{"compound": "Ca2InAlO5", "space_group": "Cmc21", "method": "DFT (r2SCAN)", "refractive indices for light polarised (along a)": 1.924, "refractive indices for light polarised (along b)": 1.909, "refractive indices for light polarised (along c)": 1.868}
{"compound": "GaPSe3S", "space_group": "P1", "method": "r2SCAN and r2SCAN+rVV10", "refractive indices for light polarised (at θ = 71° from z and φ = −100° from x)": 2.474, "refractive indices for light polarised (at θ = 83° from z and φ = −7° from x)": 2.514, "refractive indices for light polarised (at θ = 20° from z and φ = 104° from x)": 2.571}
{"compound": "In2S3", "space_group": "I41md", "method": "DFT (r2SCAN)", "refractive indices for light polarised (across c)": 2.118, "refractive indices for light polarised (along c)": 2.085, "experimental value": "In2S3 (γ, P-3m1): refractive index 2.84 (300 K, Sb-doped)"}
{"compound": "TeSO4", "space_group": "Ima2", "method": "DFT (r2SCAN)", "refractive indices for light polarised (along a)": 2.176, "refractive indices for light polarised (along b)": 2.046, "refractive indices for light polarised (along c)": 1.812}
{"compound": "AgMg2AlTe4", "space_group": "I-42m, no. 121", "method": "r2SCAN and r2SCAN+rVV10", "refractive indices for light polarised (across c)": 2.477, "refractive indices for light polarised (along c)": 2.429}
{"compound": "Ba2MoO3F4", "space_group": "Cc, no. 9", "method": "DFT (r2SCAN)", "refractive indices for light polarised (along b)": 1.691, "refractive indices for light polarised (at θ = 51° from z and φ = 0° from x)": 1.711, "refractive indices for light polarised (at θ = 39° from z and φ = 180° from x)": 1.871}
{"compound": "Li2SeO4·H2O", "space_group": "P21, no. 4", "method": "DFT (r2SCAN)", "refractive indices for light polarised (at θ = 57° from z and φ = 0° from x)": 1.511, "refractive indices for light polarised (at θ = 33° from z and φ = 180° from x)": 1.529, "refractive indices for light polarised (along b)": 1.548}
{"compound": "AgNO3", "space_group": "R3c, no. 161", "method": "DFT (r2SCAN)", "refractive indices for light polarised (across c)": 1.961, "refractive indices for light polarised (along c)": 1.603, "experimental value": "AgNO3 (Pbca): refractive index 1.744 (293 K), refractive index 1.729 (at 589 nm)"}
{"compound": "NaZnSiO3(OH)", "space_group": "P212121, no. 19", "method": "DFT (r2SCAN)", "refractive indices for light polarised (along a)": 1.603, "refractive indices for light polarised (along b)": 1.631, "refractive indices for light polarised (along c)": 1.612}
{"compound": "SrP", "space_group": "P-62m, no. 189", "method": "r2SCAN and r2SCAN+rVV10", "refractive indices for light polarised (across c)": 2.410, "refractive indices for light polarised (along c)": 2.896}
{"compound": "WMoS4", "space_group": "P-6m2, no. 187", "method": "DFT (r2SCAN)", "refractive indices for light polarised (across c)": 3.731, "refractive indices for light polarised (along c)": 2.367}
{"compound": "ScHfTaO6", "space_group": "P42nm, no. 102", "method": "DFT (r2SCAN)", "refractive indices for light polarised (across c)": 2.120, "refractive indices for light polarised (along c)": 2.239}
{"compound": "MoN2", "space_group": "P-6m2, no. 187", "method": "DFT (r2SCAN)", "refractive indices for light polarised (across c)": 3.979, "refractive indices for light polarised (along c)": 3.602}
{"compound": "W3MoSe2S6", "space_group": "P-6m2", "method": "r2SCAN and r2SCAN+rVV10", "refractive indices for light polarised (across c)": 3.749, "refractive indices for light polarised (along c)": 2.403}
{"compound": "Ba7SrTi8O24", "space_group": "I4mm, no. 107", "method": "DFT (r2SCAN)", "refractive indices for light polarised (across c)": 2.384, "refractive indices for light polarised (along c)": 2.242}
{"compound": "ZnInGaSe3S", "space_group": "P1, no. 1", "method": "DFT (r2SCAN)", "refractive indices for light polarised (at θ = 79° from z and φ = 148° from x)": 2.520, "refractive indices for light polarised (at θ = 56° from z and φ = −115° from x)": 2.528, "refractive indices for light polarised (at θ = 36° from z and φ = 43° from x)": 2.550}